PET-OMat-S (machine-learned potential) predicts that rock-salt CdO (uniaxially strained by +1.6% along [110], zero transverse strain) has an energy relative to the unstrained cell of 1.933 meV/atom and a uniaxial stress, positive in tension of 2.783 GPa.